According to r2SCAN+rVV10, a free-standing (101) slab of polar orthorhombic (Pca21) Hf₀.₅Zr₀.₅O₂ with 8 cation layers (P ∥ c, alternating Hf/Zr planes, 3 HF(ads)/37 Å² on each face) (remark: not checked against measurements; it may have no barrier to the lower form; only metastable) has an effective coordination number (ECoN) of cation layer 1 from the positive polar face of 6.1, an effective coordination number (ECoN) of cation layer 2 from the positive polar face of 6.5, an effective coordination number (ECoN) of cation layer 3 from the positive polar face of 6.5, an effective coordination number (ECoN) of cation layer 4 from the positive polar face of 6.4, an effective coordination number (ECoN) of cation layer 5 from the positive polar face of 6.5 and an effective coordination number (ECoN) of cation layer 6 from the positive polar face of 6.4.
According to r2SCAN+rVV10, a freestanding GaN thin film with (0001) orientation and 6 cation layers derived from the wurtzite structure (P63mc) (2×2 lateral supercell (A = 35 Å²), F⁻ anions added on the positive polar face and H⁺ cations on the negative one, 4 per face) (remark: not checked against measurements; the relaxation didn't fully converge) has an effective coordination number (ECoN) of cation layer 1 from the positive polar face of 5.0, an effective coordination number (ECoN) of cation layer 2 from the positive polar face of 4.0, an effective coordination number (ECoN) of cation layer 3 from the positive polar face of 4.0, an effective coordination number (ECoN) of cation layer 4 from the positive polar face of 4.0, an effective coordination number (ECoN) of cation layer 5 from the positive polar face of 4.0 and an effective coordination number (ECoN) of cation layer 6 from the positive polar face of 4.0.